Computed values

In$_{2}$Al$_{2}$P$_{3}$Sb (Cm) by r²SCAN (remark: without LO-TO splitting) => ω$_{max}$(Γ) 431 cm-1